Simulation summary

[PBEsol on HSE06 geometries] β-Ga2O3 (C2/m), Fe on Ga's site next to Hf on Ga's site, charge +1, spin 5/2, on the Ga site with 6 O at a mean 2.00 Å and the Ga site with 6 O at a mean 2.00 Å, about C1 symmetry: net spin on all the Fe atoms = 4.05 electrons, net spin on all the Ga atoms = 0.06 electrons, net spin on all the Hf atoms = 0.01 electrons, net spin on all the O atoms = 0.89 electrons